r2SCAN+D3(BJ) predicts that As<sub>3</sub>Ga<sub>6</sub>P<sub>2</sub>Sb [P3m1] (remark: doubtful: the gap is so narrow that the bands may be crossed or inverted) has a theoretical band gap of 0.03 eV.